compound & case & functional & remark & result \\
\hline
amorphous InGaZnO$_4$ quenched at 270 K/ps & O atom (bonded to 1 Ga and 3 Zn at 1.88 to 2.11 Å), defect-free, melt-quenched sample 8 & DFT-r2SCAN & such values missed their lab check; a learned potential made the glass & C_Q(¹⁷O) -1.65 MHz; quadrupolar asymmetry 0.59 \\
In-Ga-Zn oxide (amorphous, 1:1:2 metal atomic ratio) & O atom (bonded to 2 Ga and 1 Zn at 1.81 to 2.02 Å), defect-free, melt-quenched sample 2 & DFT-r2SCAN & such values missed their lab check; a learned potential made the glass & C_Q(¹⁷O) 5.18 MHz; quadrupolar asymmetry 0.61 \\
amorphous In-Ga-Zn oxide (In:Ga:Zn = 2:1:1) & O atom (neighbours Ga at 1.86 Å (which has 5 O), Zn at 1.87 Å (4 O), In at 2.05 Å (5 O); 2.51 Å from the defect) at an O vacancy (charge +2; the missing O was bonded to 2 In and 2 Zn; nearest metals Zn at 2.2 Å, Zn at 2.4 Å, In at 2.5 Å, In at 2.7 Å and Ga at 2.9 Å) & DFT-r2SCAN & such values missed their lab check; a learned potential made the glass; includes a lasting rearrangement of the glass & C_Q(¹⁷O) 3.61 MHz; quadrupolar asymmetry 0.11 \\
In-Ga-Zn oxide (amorphous, 4:2:3 metal atomic ratio) & O atom (bonded to 1 In, 1 Ga and 1 Zn at 1.81 to 2.05 Å), defect-free, melt-quenched sample 6 & HSE06 on r2SCAN geometries & such values missed their lab check; a learned potential made the glass & C_Q(¹⁷O) 5.15 MHz \\